Calculated properties

Task: estimate the TASK result for an O vacancy near the interface of HfO2/SiO2 on Si(110) (1.0 Å into the amorphous SiO2 from interface 2, the first interface of SiO2 with HfO2, at a site bonded to 2 Hf + 1 Si) (remark: one site in one model; a metastable level in HSE06; includes a wider rearrangement of the stack; the same calculation in HSE06 missed its lab check).
Answer: defect level (+2/+1) above EV of silicon 0.27 eV

Q: What does TASK give for an ordinary bond between two Si atoms with extra S close to where SiO₂ meets the (001) face of silicon (interface model 2) (z = 1.9 Å into Si, with z = 0 at interface 1) (remark: one site in one model; one charge is only metastable; the passivant doesn't stay bonded at the defect; the defect moves or rebonds away from this site; the same calculation in HSE06 missed its lab check)?
A: The defect level (+2/0) above EV of silicon is -0.76 eV and the defect level (+1/0) above EV of silicon is -0.95 eV.